First-principles data

single V atom on suspended 1H-MoS$_{2}$ monolayer with a 21.8° 5-7 tilt grain boundary having S-S bonds was studied in r2SCAN+rVV10 (remark: this method missed its lab check), where its E$_{ads}$ at the most favorable site, referenced to the isolated atom, positive for binding equals 6.82 eV, its penetration transition-state energy vs. free atom equals -4.76 eV, its formation energy at the most stable site, referenced to bulk V equals -1.91 eV, its formation energy of the pass-through transition state, referenced to bulk V equals 0.15 eV, its energy of the lowest-energy site referenced to the adatom on the pristine sheet equals -4.38 eV and its energy change from an adatom on the pristine sheet to the transition state for crossing the sheet equals -2.32 eV.
Within r2SCAN+rVV10, one Ta atom on unsupported monolayer h-BN with one missing N atom (remark: this method missed its lab check; a lower state that displaces an atom of the sheet isn't counted) is found to have an E$_{ads}$ at the most favorable site, referenced to the isolated atom, positive for binding of 4.88 eV, a formation energy at the most stable site, referenced to bulk Ta of 3.43 eV and an energy of the lowest-energy site referenced to the adatom on the pristine sheet of -4.07 eV.
Within HSE06+rVV10 on r2SCAN+rVV10 geometries, W adatom on freestanding perfect graphene, biaxially stretched by 6% (remark: the same calculation in r2SCAN+rVV10 missed its lab check) is found to have an E$_{ads}$ at the most favorable site, referenced to the isolated atom, positive for binding of 1.27 eV and a penetration transition-state energy vs. free atom of 0.43 eV.
one Pt atom on free-standing monolayer h-BN with a single B vacancy, at 2% biaxial tension was studied in RPBE on r2SCAN+rVV10 geometries (remark: the same calculation in r2SCAN+rVV10 missed its lab check), where its E$_{ads}$ at the most favorable site, referenced to the isolated atom, positive for binding equals 6.19 eV, its penetration transition-state energy vs. free atom equals -4.99 eV, its energy of the lowest-energy site referenced to the adatom on the pristine sheet equals -5.05 eV and its energy change from an adatom on the pristine sheet to the transition state for crossing the sheet equals -3.85 eV.
Within rev-vdW-DF2 on r2SCAN+rVV10 geometries, individual Al atom on a free-standing 1H-MoSe$_{2}$ membrane with a hole of one Mo atom and the six Se atoms bonded to it (remark: the same calculation in r2SCAN+rVV10 missed its lab check; the empty opening is metastable) is found to have an E$_{ads}$ at the most favorable site, referenced to the isolated atom, positive for binding of 5.89 eV and an energy of the lowest-energy site referenced to the adatom on the pristine sheet of -4.63 eV.
The Cl_Cu-N_i pair in cubic copper in Fm$\bar{3}$m (108-site supercell, pair distance 3.25 Å, no shared host neighbors, N coordinated to 6 Cu) was studied in PBEsol on rescaled r2SCAN geometries (remark: not checked against measurements), where its binding energy E$_{b}$ (positive values indicate an attractive interaction) equals 0.273 eV.
Cd adatom on porous free-standing graphene lacking one six-atom ring, the 6 dangling-bond edge atoms each capped by one H was studied in rev-vdW-DF2 on r2SCAN+rVV10 geometries (remark: the same calculation in r2SCAN+rVV10 missed its lab check), where its E$_{ads}$ at the most favorable site, referenced to the isolated atom, positive for binding equals 0.16 eV, its penetration transition-state energy vs. free atom equals 2.40 eV, its energy of the lowest-energy site referenced to the adatom on the pristine sheet equals -0.02 eV and its energy change from an adatom on the pristine sheet to the transition state for crossing the sheet equals 2.54 eV.
one Pt atom on free-standing pristine monolayer GaS was studied in rev-vdW-DF2 on r2SCAN+rVV10 geometries (remark: the same calculation in r2SCAN+rVV10 missed its lab check), where its E$_{ads}$ at the most favorable site, referenced to the isolated atom, positive for binding equals 5.05 eV and its penetration transition-state energy vs. free atom equals -2.64 eV.
Within RPBE on r2SCAN+rVV10 geometries, Fe adatom on a free-standing 1T-ZrS$_{2}$ monolayer containing a single top-layer S vacancy (remark: the same calculation in r2SCAN+rVV10 missed its lab check) is found to have an E$_{ads}$ at the most favorable site, referenced to the isolated atom, positive for binding of 3.59 eV, a penetration transition-state energy vs. free atom of -1.41 eV, an energy of the lowest-energy site referenced to the adatom on the pristine sheet of -0.01 eV and an energy change from an adatom on the pristine sheet to the transition state for crossing the sheet of 2.17 eV.
one Pb atom on free-standing monolayer 1H-MoSe2 with one Se vacancy in the upper face was studied in r2SCAN+rVV10 (remark: this method missed its lab check), where its E$_{ads}$ at the most favorable site, referenced to the isolated atom, positive for binding equals 3.43 eV, its penetration transition-state energy vs. free atom equals 3.12 eV, its formation energy at the most stable site, referenced to bulk Pb equals -0.33 eV and its formation energy of the pass-through transition state, referenced to bulk Pb equals 6.22 eV.
Within RPBE on rescaled r2SCAN geometries, the B-N pair (interstitial B and interstitial N) in Al in Fm-3m (108-site supercell) (remark: not checked against measurements; takes r2SCAN's k-mesh correction, which is too large for this functional) is found to have an E$_{b}$ of the most stable configuration found (E$_{b}$ > 0 for attraction) of 0.211 eV.
Within r2SCAN+rVV10, single Ga adatom on a free-standing pristine 1T-PtS$_{2}$ monolayer (remark: this method missed its lab check) is found to have an E$_{ads}$ at the most favorable site, referenced to the isolated atom, positive for binding of 3.02 eV, a penetration transition-state energy vs. free atom of 0.60 eV, a formation energy at the most stable site, referenced to bulk Ga of 0.01 eV and a formation energy of the pass-through transition state, referenced to bulk Ga of 3.63 eV.
individual Pd atom on a free-standing 1H-MoS$_{2}$ membrane with a hole of one Mo atom and the six S atoms bonded to it was studied in rev-vdW-DF2 on r2SCAN+rVV10 geometries (remark: the same calculation in r2SCAN+rVV10 missed its lab check; the empty opening is metastable), where its E$_{ads}$ at the most favorable site, referenced to the isolated atom, positive for binding equals 5.65 eV and its energy of the lowest-energy site referenced to the adatom on the pristine sheet equals -3.30 eV.
one Au atom on free-standing monolayer h-BN with a single B vacancy was studied in r2SCAN+rVV10 (remark: this method missed its lab check), where its E$_{ads}$ at the most favorable site, referenced to the isolated atom, positive for binding equals 3.94 eV, its penetration transition-state energy vs. free atom equals -3.08 eV, its formation energy at the most stable site, referenced to bulk Au equals -0.12 eV, its formation energy of the pass-through transition state, referenced to bulk Au equals 0.73 eV, its energy of the lowest-energy site referenced to the adatom on the pristine sheet equals -3.39 eV and its energy change from an adatom on the pristine sheet to the transition state for crossing the sheet equals -2.54 eV.
single Sn atom on free-standing ML 1H-MoS$_{2}$ with an in-plane S divacancy, both vacancies in the top face at adjacent sites was studied in HSE06+rVV10 on r2SCAN+rVV10 geometries (remark: the same calculation in r2SCAN+rVV10 missed its lab check), where its E$_{ads}$ at the most favorable site, referenced to the isolated atom, positive for binding equals 3.79 eV, its penetration transition-state energy vs. free atom equals 1.56 eV, its energy of the lowest-energy site referenced to the adatom on the pristine sheet equals -2.64 eV and its energy change from an adatom on the pristine sheet to the transition state for crossing the sheet equals 2.71 eV.
Within r2SCAN+rVV10 on rev-vdW-DF2 geometries, Ga single atom + V_S(top) + V_S(bottom), same column, in free-standing 1H-NbS$_{2}$ monolayer (remark: this method missed its lab check; noisy, as this method makes the sheet falsely magnetic) is found to have an E$_{ads}$ at the most favorable site, referenced to the isolated atom, positive for binding of 3.28 eV, a penetration transition-state energy vs. free atom of -1.84 eV, an energy of the lowest-energy site referenced to the adatom on the pristine sheet of -0.06 eV and an energy change from an adatom on the pristine sheet to the transition state for crossing the sheet of 1.38 eV.
one Mo atom on free-standing pristine monolayer GaSe was studied in HSE06+rVV10 on r2SCAN+rVV10 geometries (remark: the same calculation in r2SCAN+rVV10 missed its lab check), where its E$_{ads}$ at the most favorable site, referenced to the isolated atom, positive for binding equals 3.00 eV.
Within r2SCAN+rVV10, one Cr atom on free-standing graphene with a V$_{1}$ defect (single C vacancy) (remark: this method missed its lab check) is found to have an E$_{ads}$ at the most favorable site, referenced to the isolated atom, positive for binding of 5.96 eV, a penetration transition-state energy vs. free atom of -2.66 eV, a formation energy at the most stable site, referenced to bulk Cr of -2.21 eV, a formation energy of the pass-through transition state, referenced to bulk Cr of 1.09 eV, an energy of the lowest-energy site referenced to the adatom on the pristine sheet of -5.54 eV and an energy change from an adatom on the pristine sheet to the transition state for crossing the sheet of -2.24 eV.
single Cr adatom on a free-standing pristine 1T-SnS$_{2}$ monolayer was studied in HSE06+rVV10 on r2SCAN+rVV10 geometries (remark: the same calculation in r2SCAN+rVV10 missed its lab check), where its E$_{ads}$ at the most favorable site, referenced to the isolated atom, positive for binding equals 2.80 eV and its penetration transition-state energy vs. free atom equals 0.02 eV.
Within rev-vdW-DF2 on r2SCAN+rVV10 geometries, single Nb atom on suspended 1H-MoS$_{2}$ monolayer with a 21.8° 5-7 tilt grain boundary having S-S bonds (remark: the same calculation in r2SCAN+rVV10 missed its lab check) is found to have an E$_{ads}$ at the most favorable site, referenced to the isolated atom, positive for binding of 8.99 eV and an energy of the lowest-energy site referenced to the adatom on the pristine sheet of -6.02 eV.
Within RPBE on r2SCAN+rVV10 geometries, one Nb atom on free-standing pristine graphene (remark: the same calculation in r2SCAN+rVV10 missed its lab check) is found to have an E$_{ads}$ at the most favorable site, referenced to the isolated atom, positive for binding of 0.73 eV and a penetration transition-state energy vs. free atom of 5.43 eV.
one Ga atom on free-standing graphene with a 21.8° tilt boundary of pentagons and heptagons was studied in r2SCAN+rVV10 (remark: this method missed its lab check), where its E$_{ads}$ at the most favorable site, referenced to the isolated atom, positive for binding equals 1.67 eV, its penetration transition-state energy vs. free atom equals 5.54 eV, its formation energy at the most stable site, referenced to bulk Ga equals 1.36 eV, its formation energy of the pass-through transition state, referenced to bulk Ga equals 8.57 eV, its energy of the lowest-energy site referenced to the adatom on the pristine sheet equals -0.69 eV and its energy change from an adatom on the pristine sheet to the transition state for crossing the sheet equals 6.52 eV.
Within r2SCAN+rVV10, one Sc atom on free-standing graphene with a four-atom hole (one C and its three neighbours) whose 6 rim atoms each carry one H (remark: this method missed its lab check) is found to have an E$_{ads}$ at the most favorable site, referenced to the isolated atom, positive for binding of 3.21 eV, a penetration transition-state energy vs. free atom of -3.02 eV, a formation energy at the most stable site, referenced to bulk Sc of 0.99 eV, a formation energy of the pass-through transition state, referenced to bulk Sc of 1.18 eV, an energy of the lowest-energy site referenced to the adatom on the pristine sheet of -1.66 eV and an energy change from an adatom on the pristine sheet to the transition state for crossing the sheet of -1.46 eV.
Within HSE06+rVV10 on r2SCAN+rVV10 geometries, one Al atom on free-standing pristine graphene, at 2% biaxial tension (remark: the same calculation in r2SCAN+rVV10 missed its lab check; may not be converged) is found to have an E$_{ads}$ at the most favorable site, referenced to the isolated atom, positive for binding of 1.30 eV and a penetration transition-state energy vs. free atom of 7.43 eV.